Simulation summary

Calculations on the gas-phase dissociative electron attachment e⁻ + ZrCl2(NH2) → ZrCl(NH2) + Cl⁻ with r2SCAN-D4//ωB97X-D3(BJ) (remark: not checked against measurements; a ground state's spin is unsure) yield a 0 K thermochemical limit for the reaction of 1.87 eV.